Simulation summary

[GGA-PBE] GeSe (germanium selenide), 2D sheet: electron affinity χ = 3.39 eV
[HSE06@PBE] WMoS4, 2D sheet, isotropic in-plane strain of +2%: electron affinity χ = 4.07 eV